Calculations on MnFeNi (P3m1) with PW91 yield a DOS within ~0.2 eV of EF of 1.260 states/eV per atom and an average electron speed at the Fermi level of 2.826 10⁵ m/s.
Calculations on HfVSe₄ (P2/m) with GGA-PBEsol (remark: doubtful: the average over energy may be far from the value at the Fermi level itself, and can even change the other way) yield a DOS within ~0.2 eV of EF of 0.455 states/eV per atom and a spin polarization near the Fermi level of 70.17 %.
With GGA-PBE, we obtain for RuPdNi₂Ge₄ (Pm) a DOS within ~0.2 eV of EF of 0.354 states/eV per atom.
Calculations on TiMo₃N₄ (P3̄m1) with LAK yield a DOS within ~0.2 eV of EF of 0.418 states/eV per atom.